Relaxed structures from a DFT study of OH adsorbed on Ir(111) precovered with 6.8 CN per nm²

They can include metastable forms and reference structures, such as a clean host or a free molecule. Learned potentials proposed many of the starting structures, and made any amorphous part.

A slab (C7HIr96N7O), relaxed in rev-vdW-DF2 with the first 64 atoms held:
112
Lattice="10.9144 0 0 -5.4572 9.4522 0 0 0 27.5" pbc="T T F"
Ir 1.364 0.788 6
Ir 4.093 0.788 6
Ir 6.822 0.788 6
Ir 9.55 0.788 6
Ir 0 3.151 6
Ir 2.729 3.151 6
Ir 5.457 3.151 6
Ir 8.186 3.151 6
Ir -1.364 5.514 6
Ir 1.364 5.514 6
Ir 4.093 5.514 6
Ir 6.822 5.514 6
Ir -2.729 7.877 6
Ir 0 7.877 6
Ir 2.729 7.877 6
Ir 5.457 7.877 6
Ir 0 0 8.228
Ir 2.729 0 8.228
Ir 5.457 0 8.228
Ir 8.186 0 8.228
Ir -1.364 2.363 8.228
Ir 1.364 2.363 8.228
Ir 4.093 2.363 8.228
Ir 6.822 2.363 8.228
Ir -2.729 4.726 8.228
Ir 0 4.726 8.228
Ir 2.729 4.726 8.228
Ir 5.457 4.726 8.228
Ir -4.093 7.089 8.228
Ir -1.364 7.089 8.228
Ir 1.364 7.089 8.228
Ir 4.093 7.089 8.228
Ir 0 1.575 10.456
Ir 2.729 1.575 10.456
Ir 5.457 1.575 10.456
Ir 8.186 1.575 10.456
Ir -1.364 3.938 10.456
Ir 1.364 3.938 10.456
Ir 4.093 3.938 10.456
Ir 6.822 3.938 10.456
Ir -2.729 6.301 10.456
Ir 0 6.301 10.456
Ir 2.729 6.301 10.456
Ir 5.457 6.301 10.456
Ir -4.093 8.665 10.456
Ir -1.364 8.665 10.456
Ir 1.364 8.665 10.456
Ir 4.093 8.665 10.456
Ir 1.364 0.788 12.684
Ir 4.093 0.788 12.684
Ir 6.822 0.788 12.684
Ir 9.55 0.788 12.684
Ir 0 3.151 12.684
Ir 2.729 3.151 12.684
Ir 5.457 3.151 12.684
Ir 8.186 3.151 12.684
Ir -1.364 5.514 12.684
Ir 1.364 5.514 12.684
Ir 4.093 5.514 12.684
Ir 6.822 5.514 12.684
Ir -2.729 7.877 12.684
Ir 0 7.877 12.684
Ir 2.729 7.877 12.684
Ir 5.457 7.877 12.684
Ir 8.193 0.008 14.926
Ir 9.537 2.344 14.936
Ir 1.372 2.363 14.883
Ir 4.1 2.37 14.91
Ir -2.72 4.732 14.886
Ir 0.01 4.733 14.894
Ir 2.726 4.728 14.926
Ir 5.454 4.715 14.912
Ir -4.087 7.096 14.905
Ir -1.373 7.092 14.936
Ir 1.359 7.075 14.897
Ir 4.096 7.081 14.886
Ir -2.731 9.442 14.905
Ir -0.001 9.441 14.887
Ir 10.909 0.001 14.962
Ir 6.818 2.36 14.963
Ir 2.723 1.577 17.027
Ir -1.363 3.954 17.019
Ir 5.456 6.307 17.028
Ir 1.352 8.66 17.023
Ir -0.003 1.556 17.119
Ir 5.453 1.592 17.115
Ir 6.805 3.932 17.111
Ir 1.372 3.957 17.143
Ir 2.715 6.288 17.141
Ir 4.105 8.681 17.12
Ir 8.187 1.594 17.179
Ir 4.088 3.943 17.176
Ir -2.732 6.315 17.162
Ir -0.004 6.304 17.176
Ir -4.096 8.666 17.19
Ir -1.376 8.655 17.152
C 4.676 0.184 18.738
C 0.746 2.996 18.73
C 7.705 5.263 18.742
C 3.234 7.311 18.727
O 8.167 1.523 19.093
C 4.056 4.015 19.125
C -0.008 6.3 19.129
C -4.001 8.606 19.136
N 5.242 1.062 19.339
N 0.216 2.104 19.343
N 7.297 4.299 19.34
N 3.755 8.211 19.337
H 7.727 2.307 19.508
N 4.008 4.093 20.295
N -0.016 6.294 20.302
N -3.89 8.54 20.303

A slab (C7HIr96N7O), relaxed in rev-vdW-DF2 with the first 64 atoms held:
112
Lattice="10.9144 0 0 -5.4572 9.4522 0 0 0 27.5" pbc="T T F"
Ir 1.364 0.788 6
Ir 4.093 0.788 6
Ir 6.822 0.788 6
Ir 9.55 0.788 6
Ir 0 3.151 6
Ir 2.729 3.151 6
Ir 5.457 3.151 6
Ir 8.186 3.151 6
Ir -1.364 5.514 6
Ir 1.364 5.514 6
Ir 4.093 5.514 6
Ir 6.822 5.514 6
Ir -2.729 7.877 6
Ir 0 7.877 6
Ir 2.729 7.877 6
Ir 5.457 7.877 6
Ir 0 0 8.228
Ir 2.729 0 8.228
Ir 5.457 0 8.228
Ir 8.186 0 8.228
Ir -1.364 2.363 8.228
Ir 1.364 2.363 8.228
Ir 4.093 2.363 8.228
Ir 6.822 2.363 8.228
Ir -2.729 4.726 8.228
Ir 0 4.726 8.228
Ir 2.729 4.726 8.228
Ir 5.457 4.726 8.228
Ir -4.093 7.089 8.228
Ir -1.364 7.089 8.228
Ir 1.364 7.089 8.228
Ir 4.093 7.089 8.228
Ir 0 1.575 10.456
Ir 2.729 1.575 10.456
Ir 5.457 1.575 10.456
Ir 8.186 1.575 10.456
Ir -1.364 3.938 10.456
Ir 1.364 3.938 10.456
Ir 4.093 3.938 10.456
Ir 6.822 3.938 10.456
Ir -2.729 6.301 10.456
Ir 0 6.301 10.456
Ir 2.729 6.301 10.456
Ir 5.457 6.301 10.456
Ir -4.093 8.665 10.456
Ir -1.364 8.665 10.456
Ir 1.364 8.665 10.456
Ir 4.093 8.665 10.456
Ir 1.364 0.788 12.684
Ir 4.093 0.788 12.684
Ir 6.822 0.788 12.684
Ir 9.55 0.788 12.684
Ir 0 3.151 12.684
Ir 2.729 3.151 12.684
Ir 5.457 3.151 12.684
Ir 8.186 3.151 12.684
Ir -1.364 5.514 12.684
Ir 1.364 5.514 12.684
Ir 4.093 5.514 12.684
Ir 6.822 5.514 12.684
Ir -2.729 7.877 12.684
Ir 0 7.877 12.684
Ir 2.729 7.877 12.684
Ir 5.457 7.877 12.684
Ir 2.76 0.001 14.889
Ir 5.456 -0.001 14.948
Ir 1.374 2.366 14.888
Ir 9.528 2.369 14.895
Ir -2.728 4.736 14.943
Ir -0.003 4.736 14.916
Ir 2.731 4.711 14.921
Ir 5.465 4.702 14.928
Ir -4.084 7.088 14.916
Ir -1.34 7.077 14.884
Ir 1.393 7.081 14.904
Ir 4.098 7.092 14.897
Ir 2.712 9.45 14.911
Ir 5.457 9.45 14.88
Ir 4.105 2.365 14.952
Ir 6.825 2.357 14.957
Ir -0.003 1.575 16.998
Ir 2.739 1.572 17.149
Ir 8.174 1.576 17.122
Ir -1.365 3.949 17.149
Ir 1.39 3.907 17.099
Ir 4.115 3.883 17.136
Ir -2.719 6.324 17.121
Ir 0.051 6.272 17.085
Ir 2.786 6.283 17.11
Ir 5.493 6.332 17.056
Ir -1.369 8.61 17.08
Ir 1.37 8.638 17.128
Ir -4.13 8.659 17.07
Ir 5.457 1.562 17.187
Ir 6.857 3.958 17.168
Ir 4.121 8.64 17.156
C 9.16 0.271 18.73
C 2.016 0.675 18.723
C -0.219 3.708 18.718
C 3.483 5.38 18.712
O -2.038 7.424 18.746
C 0.903 7.641 18.754
C 5.368 1.361 19.129
C 7.023 4.258 19.096
N 0.802 3.6 19.345
H -2.753 7.863 19.286
N 8.714 1.193 19.362
N 3.968 4.511 19.386
N 0.47 6.731 19.4
N -3.955 9.253 19.372
N 7.172 4.533 20.227
N 5.266 1.16 20.28

A slab (C7HIr96N7O), relaxed in rev-vdW-DF2 with the first 64 atoms held:
112
Lattice="10.9144 0 0 -5.4572 9.4522 0 0 0 27.5" pbc="T T F"
Ir 1.364 0.788 6
Ir 4.093 0.788 6
Ir 6.822 0.788 6
Ir 9.55 0.788 6
Ir 0 3.151 6
Ir 2.729 3.151 6
Ir 5.457 3.151 6
Ir 8.186 3.151 6
Ir -1.364 5.514 6
Ir 1.364 5.514 6
Ir 4.093 5.514 6
Ir 6.822 5.514 6
Ir -2.729 7.877 6
Ir 0 7.877 6
Ir 2.729 7.877 6
Ir 5.457 7.877 6
Ir 0 0 8.228
Ir 2.729 0 8.228
Ir 5.457 0 8.228
Ir 8.186 0 8.228
Ir -1.364 2.363 8.228
Ir 1.364 2.363 8.228
Ir 4.093 2.363 8.228
Ir 6.822 2.363 8.228
Ir -2.729 4.726 8.228
Ir 0 4.726 8.228
Ir 2.729 4.726 8.228
Ir 5.457 4.726 8.228
Ir -4.093 7.089 8.228
Ir -1.364 7.089 8.228
Ir 1.364 7.089 8.228
Ir 4.093 7.089 8.228
Ir 0 1.575 10.456
Ir 2.729 1.575 10.456
Ir 5.457 1.575 10.456
Ir 8.186 1.575 10.456
Ir -1.364 3.938 10.456
Ir 1.364 3.938 10.456
Ir 4.093 3.938 10.456
Ir 6.822 3.938 10.456
Ir -2.729 6.301 10.456
Ir 0 6.301 10.456
Ir 2.729 6.301 10.456
Ir 5.457 6.301 10.456
Ir -4.093 8.665 10.456
Ir -1.364 8.665 10.456
Ir 1.364 8.665 10.456
Ir 4.093 8.665 10.456
Ir 1.364 0.788 12.684
Ir 4.093 0.788 12.684
Ir 6.822 0.788 12.684
Ir 9.55 0.788 12.684
Ir 0 3.151 12.684
Ir 2.729 3.151 12.684
Ir 5.457 3.151 12.684
Ir 8.186 3.151 12.684
Ir -1.364 5.514 12.684
Ir 1.364 5.514 12.684
Ir 4.093 5.514 12.684
Ir 6.822 5.514 12.684
Ir -2.729 7.877 12.684
Ir 0 7.877 12.684
Ir 2.729 7.877 12.684
Ir 5.457 7.877 12.684
Ir 0.012 -0.001 14.899
Ir 2.74 0.007 14.945
Ir 4.095 2.338 14.905
Ir 6.824 2.341 14.905
Ir -1.364 2.378 14.913
Ir 1.354 2.352 14.921
Ir 0.023 4.733 14.907
Ir 2.732 4.725 14.886
Ir 5.464 4.728 14.917
Ir 8.192 4.712 14.918
Ir -4.074 7.092 14.878
Ir -1.346 7.098 14.906
Ir 4.091 7.084 14.909
Ir 2.72 9.436 14.904
Ir 1.362 7.102 14.953
Ir 0.018 9.433 14.958
Ir 4.104 3.97 17.029
Ir -2.737 6.29 17.026
Ir 4.084 8.634 17.025
Ir 2.739 1.532 17.126
Ir 0.023 1.551 17.101
Ir 5.471 1.574 17.135
Ir 8.202 1.573 17.104
Ir -1.374 3.935 17.104
Ir 1.385 3.921 17.112
Ir 6.837 3.964 17.116
Ir 0.011 6.286 17.144
Ir 5.465 6.276 17.119
Ir -4.079 8.66 17.145
Ir 2.758 6.282 17.168
Ir 1.367 8.633 17.193
Ir -1.367 8.666 17.176
C 9.329 1.326 18.695
C 5.909 2.627 18.734
C 2.102 3.037 18.714
C -0.682 5.374 18.739
C 6.279 7.679 18.742
C 2.742 6.164 19.116
C -1.352 8.562 19.127
O 1.58 8.795 19.099
N -0.579 1.238 19.349
N 2.666 2.195 19.362
N 6.39 3.541 19.352
N -1.247 4.509 19.357
N 5.825 6.754 19.364
H 0.797 8.481 19.62
N 2.683 6.043 20.282
N -1.229 8.452 20.289

A slab (C7HIr96N7O), relaxed in rev-vdW-DF2 with the first 64 atoms held:
112
Lattice="10.9144 0 0 -5.4572 9.4522 0 0 0 27.5" pbc="T T F"
Ir 1.364 0.788 6
Ir 4.093 0.788 6
Ir 6.822 0.788 6
Ir 9.55 0.788 6
Ir 0 3.151 6
Ir 2.729 3.151 6
Ir 5.457 3.151 6
Ir 8.186 3.151 6
Ir -1.364 5.514 6
Ir 1.364 5.514 6
Ir 4.093 5.514 6
Ir 6.822 5.514 6
Ir -2.729 7.877 6
Ir 0 7.877 6
Ir 2.729 7.877 6
Ir 5.457 7.877 6
Ir 0 0 8.228
Ir 2.729 0 8.228
Ir 5.457 0 8.228
Ir 8.186 0 8.228
Ir -1.364 2.363 8.228
Ir 1.364 2.363 8.228
Ir 4.093 2.363 8.228
Ir 6.822 2.363 8.228
Ir -2.729 4.726 8.228
Ir 0 4.726 8.228
Ir 2.729 4.726 8.228
Ir 5.457 4.726 8.228
Ir -4.093 7.089 8.228
Ir -1.364 7.089 8.228
Ir 1.364 7.089 8.228
Ir 4.093 7.089 8.228
Ir 0 1.575 10.456
Ir 2.729 1.575 10.456
Ir 5.457 1.575 10.456
Ir 8.186 1.575 10.456
Ir -1.364 3.938 10.456
Ir 1.364 3.938 10.456
Ir 4.093 3.938 10.456
Ir 6.822 3.938 10.456
Ir -2.729 6.301 10.456
Ir 0 6.301 10.456
Ir 2.729 6.301 10.456
Ir 5.457 6.301 10.456
Ir -4.093 8.665 10.456
Ir -1.364 8.665 10.456
Ir 1.364 8.665 10.456
Ir 4.093 8.665 10.456
Ir 1.364 0.788 12.684
Ir 4.093 0.788 12.684
Ir 6.822 0.788 12.684
Ir 9.55 0.788 12.684
Ir 0 3.151 12.684
Ir 2.729 3.151 12.684
Ir 5.457 3.151 12.684
Ir 8.186 3.151 12.684
Ir -1.364 5.514 12.684
Ir 1.364 5.514 12.684
Ir 4.093 5.514 12.684
Ir 6.822 5.514 12.684
Ir -2.729 7.877 12.684
Ir 0 7.877 12.684
Ir 2.729 7.877 12.684
Ir 5.457 7.877 12.684
Ir 2.746 0.034 14.939
Ir 5.463 0.007 14.894
Ir 1.372 2.368 14.891
Ir 4.097 2.357 14.921
Ir 6.833 2.357 14.944
Ir 9.537 2.364 14.887
Ir 2.725 4.717 14.926
Ir 5.439 4.707 14.935
Ir 8.181 4.71 14.908
Ir -0.009 4.752 14.903
Ir -4.089 7.087 14.917
Ir -1.376 7.082 14.917
Ir 1.378 7.09 14.9
Ir 4.096 7.09 14.901
Ir 2.714 9.444 14.907
Ir 5.457 9.448 14.894
Ir 0.011 1.573 17.008
Ir -1.371 8.655 17.047
Ir 8.19 1.584 17.109
Ir -1.355 3.936 17.14
Ir 4.084 3.913 17.104
Ir 1.349 3.956 17.063
Ir -2.724 6.328 17.109
Ir -0.017 6.301 17.087
Ir 2.767 6.279 17.142
Ir 5.433 6.327 17.054
Ir -4.104 8.646 17.108
Ir 4.118 8.635 17.14
Ir 1.372 8.652 17.116
Ir 5.515 1.557 17.153
Ir 6.825 3.923 17.154
Ir 2.779 1.584 17.393
C 9.225 0.3 18.708
C -0.225 3.809 18.739
C 7.205 5.031 18.723
C 0.534 7.83 18.69
C 2.027 0.42 18.786
O 3.471 2.981 18.844
C 5.634 1.416 19.102
C 3.076 6.151 19.072
N 8.84 1.247 19.345
H 2.709 3.421 19.315
N -3.25 5.958 19.34
N -0.088 7.011 19.318
N 0.804 3.774 19.355
N -3.956 9.088 19.523
N 3.313 6.019 20.214
N 5.702 1.271 20.264

A slab (C7HIr96N7O), relaxed in rev-vdW-DF2 with the first 64 atoms held:
112
Lattice="10.9144 0 0 -5.4572 9.4522 0 0 0 27.5" pbc="T T F"
Ir 1.364 0.788 6
Ir 4.093 0.788 6
Ir 6.822 0.788 6
Ir 9.55 0.788 6
Ir 0 3.151 6
Ir 2.729 3.151 6
Ir 5.457 3.151 6
Ir 8.186 3.151 6
Ir -1.364 5.514 6
Ir 1.364 5.514 6
Ir 4.093 5.514 6
Ir 6.822 5.514 6
Ir -2.729 7.877 6
Ir 0 7.877 6
Ir 2.729 7.877 6
Ir 5.457 7.877 6
Ir 0 0 8.228
Ir 2.729 0 8.228
Ir 5.457 0 8.228
Ir 8.186 0 8.228
Ir -1.364 2.363 8.228
Ir 1.364 2.363 8.228
Ir 4.093 2.363 8.228
Ir 6.822 2.363 8.228
Ir -2.729 4.726 8.228
Ir 0 4.726 8.228
Ir 2.729 4.726 8.228
Ir 5.457 4.726 8.228
Ir -4.093 7.089 8.228
Ir -1.364 7.089 8.228
Ir 1.364 7.089 8.228
Ir 4.093 7.089 8.228
Ir 0 1.575 10.456
Ir 2.729 1.575 10.456
Ir 5.457 1.575 10.456
Ir 8.186 1.575 10.456
Ir -1.364 3.938 10.456
Ir 1.364 3.938 10.456
Ir 4.093 3.938 10.456
Ir 6.822 3.938 10.456
Ir -2.729 6.301 10.456
Ir 0 6.301 10.456
Ir 2.729 6.301 10.456
Ir 5.457 6.301 10.456
Ir -4.093 8.665 10.456
Ir -1.364 8.665 10.456
Ir 1.364 8.665 10.456
Ir 4.093 8.665 10.456
Ir 1.364 0.788 12.684
Ir 4.093 0.788 12.684
Ir 6.822 0.788 12.684
Ir 9.55 0.788 12.684
Ir 0 3.151 12.684
Ir 2.729 3.151 12.684
Ir 5.457 3.151 12.684
Ir 8.186 3.151 12.684
Ir -1.364 5.514 12.684
Ir 1.364 5.514 12.684
Ir 4.093 5.514 12.684
Ir 6.822 5.514 12.684
Ir -2.729 7.877 12.684
Ir 0 7.877 12.684
Ir 2.729 7.877 12.684
Ir 5.457 7.877 12.684
Ir 5.476 0.005 14.913
Ir 10.905 0.002 14.913
Ir -1.353 2.372 14.908
Ir 1.367 2.378 14.899
Ir 4.082 2.365 14.934
Ir 6.829 2.353 14.908
Ir -2.713 4.734 14.905
Ir -0.001 4.729 14.938
Ir 2.73 4.717 14.895
Ir 5.468 4.72 14.879
Ir -1.357 7.076 14.903
Ir 1.369 7.079 14.885
Ir 4.108 7.111 14.936
Ir -2.718 9.449 14.876
Ir 8.195 0.005 14.968
Ir -4.096 7.099 14.958
Ir 6.822 3.945 17.028
Ir 2.727 6.294 17.017
Ir -1.358 8.665 17.03
Ir -0.013 1.595 17.081
Ir 2.787 1.565 17.091
Ir 8.171 1.571 17.119
Ir 4.096 3.928 17.145
Ir 5.482 6.317 17.117
Ir -4.039 8.63 17.107
Ir 1.375 8.681 17.116
Ir 5.455 1.578 17.18
Ir -1.358 3.954 17.152
Ir 1.383 3.952 17.175
Ir -2.725 6.305 17.188
Ir -0.003 6.29 17.163
Ir 4.076 8.638 17.182
C 1.079 0.922 18.553
C 8.916 3.002 18.745
C 4.623 4.941 18.734
C 0.668 7.232 18.741
N 2.01 0.341 19.092
C 5.31 1.543 19.123
C 1.434 3.993 19.127
C -2.643 6.364 19.135
O 4.152 8.703 19.101
N 1.305 8.06 19.342
N 8.405 2.099 19.354
N 5.128 5.841 19.353
H 3.264 8.593 19.523
N 5.172 1.531 20.289
N 1.467 4.028 20.299
N -2.555 6.405 20.305

A slab (C7Ir96N7), relaxed in rev-vdW-DF2 with the first 64 atoms held:
110
Lattice="10.9144 0 0 -5.4572 9.4522 0 0 0 27.5" pbc="T T F"
Ir 1.364 0.788 6
Ir 4.093 0.788 6
Ir 6.822 0.788 6
Ir 9.55 0.788 6
Ir 0 3.151 6
Ir 2.729 3.151 6
Ir 5.457 3.151 6
Ir 8.186 3.151 6
Ir -1.364 5.514 6
Ir 1.364 5.514 6
Ir 4.093 5.514 6
Ir 6.822 5.514 6
Ir -2.729 7.877 6
Ir 0 7.877 6
Ir 2.729 7.877 6
Ir 5.457 7.877 6
Ir 0 0 8.228
Ir 2.729 0 8.228
Ir 5.457 0 8.228
Ir 8.186 0 8.228
Ir -1.364 2.363 8.228
Ir 1.364 2.363 8.228
Ir 4.093 2.363 8.228
Ir 6.822 2.363 8.228
Ir -2.729 4.726 8.228
Ir 0 4.726 8.228
Ir 2.729 4.726 8.228
Ir 5.457 4.726 8.228
Ir -4.093 7.089 8.228
Ir -1.364 7.089 8.228
Ir 1.364 7.089 8.228
Ir 4.093 7.089 8.228
Ir 0 1.575 10.456
Ir 2.729 1.575 10.456
Ir 5.457 1.575 10.456
Ir 8.186 1.575 10.456
Ir -1.364 3.938 10.456
Ir 1.364 3.938 10.456
Ir 4.093 3.938 10.456
Ir 6.822 3.938 10.456
Ir -2.729 6.301 10.456
Ir 0 6.301 10.456
Ir 2.729 6.301 10.456
Ir 5.457 6.301 10.456
Ir -4.093 8.665 10.456
Ir -1.364 8.665 10.456
Ir 1.364 8.665 10.456
Ir 4.093 8.665 10.456
Ir 1.364 0.788 12.684
Ir 4.093 0.788 12.684
Ir 6.822 0.788 12.684
Ir 9.55 0.788 12.684
Ir 0 3.151 12.684
Ir 2.729 3.151 12.684
Ir 5.457 3.151 12.684
Ir 8.186 3.151 12.684
Ir -1.364 5.514 12.684
Ir 1.364 5.514 12.684
Ir 4.093 5.514 12.684
Ir 6.822 5.514 12.684
Ir -2.729 7.877 12.684
Ir 0 7.877 12.684
Ir 2.729 7.877 12.684
Ir 5.457 7.877 12.684
Ir 0.015 0.002 14.902
Ir 4.09 2.346 14.911
Ir 6.825 2.345 14.911
Ir -1.367 2.378 14.923
Ir 1.352 2.352 14.93
Ir 0.016 4.725 14.909
Ir 2.733 4.728 14.896
Ir 5.461 4.727 14.922
Ir 8.188 4.713 14.922
Ir -4.075 7.094 14.883
Ir -1.351 7.099 14.906
Ir 1.354 7.08 14.914
Ir 4.093 7.083 14.907
Ir 2.727 9.443 14.885
Ir -0.005 9.451 14.921
Ir 2.736 0.009 14.951
Ir 4.101 3.978 17.039
Ir -2.739 6.296 17.031
Ir 4.06 8.64 17.026
Ir 2.74 1.531 17.134
Ir 8.192 1.545 17.14
Ir 0.019 1.554 17.113
Ir 5.481 1.55 17.149
Ir -1.379 3.936 17.102
Ir 1.387 3.932 17.12
Ir 6.832 3.966 17.12
Ir 0.018 6.301 17.144
Ir 5.458 6.28 17.121
Ir 1.371 8.642 17.061
Ir 2.739 6.309 17.18
Ir -4.079 8.663 17.15
Ir -1.341 8.67 17.185
C 9.331 1.349 18.724
C 5.897 2.631 18.729
C 2.122 3.058 18.716
C -0.703 5.392 18.728
C 6.271 7.681 18.744
C 2.649 6.465 19.123
C -1.284 8.604 19.136
N -1.278 4.536 19.349
N -0.565 1.289 19.36
N 2.684 2.22 19.37
N 6.362 3.552 19.35
N 5.806 6.756 19.359
N 2.552 6.579 20.288
N -1.252 8.532 20.307
